formula	symmetry	method	ρ [g cm⁻³]	average nearest-neighbour interatomic distance [angstrom]	lattice parameter along the a axis [angstrom]	lattice parameter b [angstrom]	cell length c [angstrom]	conventional-cell β [degrees]
Bi2 Rb3	No. 15	PBEsol	4.984	3.426	9.655	9.994	9.674	105.7